Computed values

wurtzite GaN co-doped with Mg (8.33% of cation sites) and Hf (8.33% of cation sites), (0001) film, 0% biaxial strain, one Ga40Mg4Hf4N48 SQS, single-domain; LDA (remark: not checked against measurements); elastic constant C11: 324 GPa; elastic constant C12: 138 GPa; elastic constant C13: 110 GPa; elastic constant C33: 325 GPa; elastic constant C44: 85 GPa
polar orthorhombic (Pca21) ZrO2, (001) film at -1% biaxial strain, single domain, axis 1 the long one and 3 along the polarization as counted from fluorite; LDA (remark: not checked against measurements); elastic constant C11: 437 GPa; elastic constant C22: 399 GPa; elastic constant C33: 392 GPa; elastic constant C23: 143 GPa; elastic constant C13: 142 GPa; elastic constant C12: 191 GPa
o-ZrO2 (Pca21) with 6.25 cation % Sr filled layer by layer into adjacent cation planes stacked along [001] and compensating vacancies at 3.12% of the O positions, 0 GPa, relaxed Zr30Sr2O62 supercell, single domain, 1-axis on the long axis, 3-axis on the polarization vector as defined from cubic fluorite; r2SCAN (remark: not checked against measurements); elastic constant C11: 330 GPa; elastic constant C22: 345 GPa; elastic constant C33: 362 GPa; elastic constant C23: 121 GPa; elastic constant C13: 107 GPa; elastic constant C12: 132 GPa
polar orthorhombic (Pca21) ZrO2 with Zn on 3.12% of the cation sites and compensating vacancies on 1.56% of the O sites, (111) film at 0% biaxial strain, one quasi-random Zr31ZnO63 cell, single domain, axis 1 the long one and 3 along the polarization as counted from fluorite; r2SCAN (remark: not checked against measurements); elastic constant C11: 326 GPa; elastic constant C22: 369 GPa; elastic constant C33: 372 GPa; elastic constant C23: 123 GPa; elastic constant C13: 98 GPa; elastic constant C12: 123 GPa
calcium-doped wurtzite Zn0.67Mg0.33O (8.33% of cation sites), fully relaxed, single Zn28Mg16Ca4O48 SQS, single domain; PBEsol (remark: not checked against measurements); elastic constant C11: 185 GPa; elastic constant C12: 111 GPa; elastic constant C13: 99 GPa; elastic constant C33: 159 GPa; elastic constant C44: 39 GPa
lutetium-doped wurtzite GaN (8.33% of cation sites), (0001) film, 0% biaxial strain, one Ga44Lu4N48 SQS, single-domain; r²SCAN+rVV10 (remark: not checked against measurements); elastic constant C11: 330 GPa; elastic constant C12: 137 GPa; elastic constant C13: 109 GPa; elastic constant C33: 342 GPa; elastic constant C44: 88 GPa
wurtzite GaN co-doped with Zn (12.5% of cation sites) and Zr (12.5% of cation sites), fully relaxed, single Ga36Zn6Zr6N48 SQS, single domain; r²SCAN+rVV10 (remark: not checked against measurements); elastic constant C11: 309 GPa; elastic constant C12: 140 GPa; elastic constant C13: 115 GPa; elastic constant C33: 283 GPa; elastic constant C44: 80 GPa
polar orthorhombic (Pca21) Hf0.5Zr0.5O2 with Al on 6.25% of the cation sites and compensating vacancies on 1.56% of the O sites, (001) film, 0% biaxial strain, Hf15Zr15Al2O63 SQS cell, single domain, axis 1 = long axis, axis 3 ∥ P (fluorite reference); LDA (remark: not checked against measurements); elastic constant C11: 363 GPa; elastic constant C22: 400 GPa; elastic constant C33: 402 GPa; elastic constant C23: 140 GPa; elastic constant C13: 119 GPa; elastic constant C12: 150 GPa
wurtzite AlN with Lu on 8.33% of the cation sites, (0001) film at -1% biaxial strain, one quasi-random Al44Lu4N48 cell, single domain; LDA (remark: not checked against measurements); elastic constant C11: 373 GPa; elastic constant C12: 158 GPa; elastic constant C13: 125 GPa; elastic constant C33: 343 GPa; elastic constant C44: 102 GPa
polar orthorhombic ZrO2 (space group 29) with a cation-site Si fraction of 6.25%, (001) film, -2% biaxial strain, Zr30Si2O64 SQS cell, single domain, axis 1 = long axis, axis 3 ∥ P (fluorite reference); r²SCAN+rVV10 (remark: not checked against measurements); elastic constant C11: 370 GPa; elastic constant C22: 388 GPa; elastic constant C33: 413 GPa; elastic constant C23: 144 GPa; elastic constant C13: 125 GPa; elastic constant C12: 164 GPa
polar orthorhombic (Pca21) HfO2 with Sc on 12.5% of the cation sites and compensating vacancies on 3.12% of the O sites, (001) film, -2% biaxial strain, Hf28Sc4O62 SQS cell, single domain, axis 1 = long axis, axis 3 ∥ P (fluorite reference); r2SCAN (remark: not checked against measurements); elastic constant C11: 426 GPa; elastic constant C22: 415 GPa; elastic constant C33: 428 GPa; elastic constant C23: 152 GPa; elastic constant C13: 133 GPa; elastic constant C12: 189 GPa
polar orthorhombic (Pca21) ZrO2 with Ca on 3.12% of the cation sites and compensating vacancies on 1.56% of the O sites, (111) film, -3% biaxial strain, Zr31CaO63 SQS cell, single domain, axis 1 = long axis, axis 3 ∥ P (fluorite reference); r²SCAN+rVV10 (remark: not checked against measurements); elastic constant C11: 417 GPa; elastic constant C22: 384 GPa; elastic constant C33: 356 GPa; elastic constant C23: 124 GPa; elastic constant C13: 141 GPa; elastic constant C12: 181 GPa
polar orthorhombic (Pca21) Hf0.5Zr0.5O2 with Ba on 3.12% of the cation sites and compensating vacancies on 1.56% of the O sites, (111) film, +3% biaxial strain, Zr16Hf15BaO63 SQS cell, single domain, axis 1 = long axis, axis 3 ∥ P (fluorite reference); LDA (remark: not checked against measurements); elastic constant C11: 290 GPa; elastic constant C22: 349 GPa; elastic constant C33: 351 GPa; elastic constant C23: 107 GPa; elastic constant C13: 83 GPa; elastic constant C12: 104 GPa
wurtzite AlN co-doped with B (4.17% of cation sites) and Y (4.17% of cation sites), fully relaxed, single Al44B2Y2N48 SQS, single domain; r2SCAN (remark: not checked against measurements); elastic constant C11: 381 GPa; elastic constant C12: 138 GPa; elastic constant C13: 113 GPa; elastic constant C33: 365 GPa; elastic constant C44: 114 GPa
wurtzite GaN co-doped with Mg (25% of cation sites) and Sn (25% of cation sites), fully relaxed, single Ga24Mg12Sn12N48 SQS, single domain; r²SCAN+rVV10 (remark: not checked against measurements); elastic constant C11: 278 GPa; elastic constant C12: 115 GPa; elastic constant C13: 91 GPa; elastic constant C33: 284 GPa; elastic constant C44: 74 GPa
Sn-doped polar orthorhombic (Pca2_1) ZrO2 with Sn on 6.25% of the cation sites and uncompensated vacancies on 3.12% of the O sites, σ = 0, Zr30Sn2O62 SQS (one configuration), monodomain, direction 1 = longest axis, direction 3 = +P defined from the fluorite structure; LDA (remark: not checked against measurements); elastic constant C11: 358 GPa; elastic constant C22: 341 GPa; elastic constant C33: 339 GPa; elastic constant C23: 117 GPa; elastic constant C13: 109 GPa; elastic constant C12: 136 GPa
wurtzite AlN with Si on 6.25% of the cation sites and compensating vacancies on 2.08% of the cation sites, (0001) film at 0% biaxial strain, one quasi-random Al44Si3N48 cell, single domain; LDA (remark: not checked against measurements); elastic constant C11: 384 GPa; elastic constant C12: 139 GPa; elastic constant C13: 109 GPa; elastic constant C33: 359 GPa; elastic constant C44: 112 GPa
w-Al0.75Sc0.25N with Be at 18.8% of the metal sites and charge-balancing vacancies at 6.25% of the N sites, fully relaxed, single Al27Sc12Be9N45 SQS, single domain; r2SCAN (remark: not checked against measurements); elastic constant C11: 265 GPa; elastic constant C12: 130 GPa; elastic constant C13: 119 GPa; elastic constant C33: 180 GPa; elastic constant C44: 100 GPa
polar orthorhombic (space group No. 29) HfO2 co-substituted with Gd (6.25% of cation sites) and Ce (3.12% of cation sites) plus compensating O-site vacancies (1.56% of O sites), σ = 0, Hf29Gd2CeO63 SQS (one configuration), monodomain, direction 1 = longest axis, direction 3 = +P defined from the fluorite structure; r²SCAN+rVV10 (remark: not checked against measurements); elastic constant C11: 378 GPa; elastic constant C22: 390 GPa; elastic constant C33: 387 GPa; elastic constant C23: 130 GPa; elastic constant C13: 121 GPa; elastic constant C12: 150 GPa
wurtzite AlN co-doped with B (12.5% of cation sites) and Y (12.5% of cation sites), fully relaxed, single Al36B6Y6N48 SQS, single domain; r2SCAN (remark: not checked against measurements); elastic constant C11: 293 GPa; elastic constant C12: 125 GPa; elastic constant C13: 119 GPa; elastic constant C33: 279 GPa; elastic constant C44: 89 GPa
wurtzite GaN co-doped with Ca (8.33% of cation sites) and Zr (8.33% of cation sites), fully relaxed, single Ga40Ca4Zr4N48 SQS, single domain; PBEsol (remark: not checked against measurements); elastic constant C11: 281 GPa; elastic constant C12: 127 GPa; elastic constant C13: 104 GPa; elastic constant C33: 280 GPa; elastic constant C44: 74 GPa
polar orthorhombic (Pca21) HfO2 with Ca on 6.25% of the cation sites and compensating vacancies on 3.12% of the O sites, (001) film, -2% biaxial strain, Hf30Ca2O62 SQS cell, single domain, axis 1 = long axis, axis 3 ∥ P (fluorite reference); LDA (remark: not checked against measurements); elastic constant C11: 429 GPa; elastic constant C22: 385 GPa; elastic constant C33: 419 GPa; elastic constant C23: 154 GPa; elastic constant C13: 156 GPa; elastic constant C12: 206 GPa
gallium-doped wurtzite Al0.67Sc0.33N (33.3% of cation sites), fully relaxed, single Sc16Al16Ga16N48 SQS, single domain; r2SCAN (remark: not checked against measurements); elastic constant C11: 298 GPa; elastic constant C12: 143 GPa; elastic constant C13: 126 GPa; elastic constant C33: 228 GPa; elastic constant C44: 89 GPa
polar orthorhombic (Pca21) HfO2 with Nd on 6.25% of the cation sites and compensating vacancies on 1.56% of the O sites, (111) film, +2% biaxial strain, Hf30Nd2O63 SQS cell, single domain, axis 1 = long axis, axis 3 ∥ P (fluorite reference); PBEsol (remark: not checked against measurements); elastic constant C11: 273 GPa; elastic constant C22: 348 GPa; elastic constant C33: 347 GPa; elastic constant C23: 105 GPa; elastic constant C13: 74 GPa; elastic constant C12: 97 GPa
scandium-doped wurtzite GaN (33.3% of cation sites), (0001) film, -1% biaxial strain, one Ga32Sc16N48 SQS, single-domain; r2SCAN (remark: not checked against measurements); elastic constant C11: 294 GPa; elastic constant C12: 146 GPa; elastic constant C13: 125 GPa; elastic constant C33: 260 GPa; elastic constant C44: 73 GPa
wurtzite GaN co-doped with Zn (25% of cation sites) and Nb (12.5% of cation sites), fully relaxed, single Ga30Zn12Nb6N48 SQS, single domain; r2SCAN (remark: not checked against measurements); elastic constant C11: 293 GPa; elastic constant C12: 127 GPa; elastic constant C13: 102 GPa; elastic constant C33: 297 GPa; elastic constant C44: 75 GPa
ferroelectric Pca21-phase Hf0.5Zr0.5O2 with uncompensated V_O (3.12% of O sites), (111) film, 0% biaxial strain, Hf16Zr16O62 SQS cell, single domain, axis 1 = long axis, axis 3 ∥ P (fluorite reference); LDA (remark: not checked against measurements); elastic constant C11: 405 GPa; elastic constant C22: 387 GPa; elastic constant C33: 342 GPa; elastic constant C23: 128 GPa; elastic constant C13: 128 GPa; elastic constant C12: 170 GPa
GaN (wurtzite), Sc content 50% of all cation sites, adjacent basal planes filled in turn by Sc, fully relaxed Ga24Sc24N48 supercell, single-domain; r²SCAN+rVV10 (remark: not checked against measurements); elastic constant C11: 271 GPa; elastic constant C12: 119 GPa; elastic constant C13: 120 GPa; elastic constant C33: 244 GPa; elastic constant C44: 58 GPa
polar orthorhombic (Pca21) ZrO2 with Y on 12.5% of the cation sites and compensating vacancies on 3.12% of the O sites, with the dopants filling adjacent cation planes in turn, normal to the polar phase's b axis, stress-free, Zr28Y4O62 cell, single domain, axis 1 the long one and 3 along the polarization as counted from fluorite; r²SCAN+rVV10 (remark: not checked against measurements; the polar phase is strongly distorted); elastic constant C11: 335 GPa; elastic constant C22: 392 GPa; elastic constant C33: 388 GPa; elastic constant C23: 132 GPa; elastic constant C13: 105 GPa; elastic constant C12: 125 GPa
wurtzite AlN co-doped with Mg (4.17% of cation sites) and Si (4.17% of cation sites), fully relaxed, single Al44Mg2Si2N48 SQS, single domain; PBEsol (remark: not checked against measurements); elastic constant C11: 371 GPa; elastic constant C12: 134 GPa; elastic constant C13: 106 GPa; elastic constant C33: 348 GPa; elastic constant C44: 109 GPa
polar orthorhombic (Pca21) ZrO2 with Sc on 12.5% of the cation sites and compensating vacancies on 3.12% of the O sites, σ = 0, Zr28Sc4O62 SQS (one configuration), monodomain, direction 1 = longest axis, direction 3 = +P defined from the fluorite structure; PBEsol (remark: not checked against measurements); elastic constant C11: 295 GPa; elastic constant C22: 374 GPa; elastic constant C33: 383 GPa; elastic constant C23: 130 GPa; elastic constant C13: 100 GPa; elastic constant C12: 134 GPa
yttrium-doped wurtzite AlN (33.3% of cation sites), (0001) film, -3% biaxial strain, one Al32Y16N48 SQS, single-domain; r²SCAN+rVV10 (remark: not checked against measurements); elastic constant C11: 258 GPa; elastic constant C12: 138 GPa; elastic constant C13: 134 GPa; elastic constant C33: 281 GPa; elastic constant C44: 49 GPa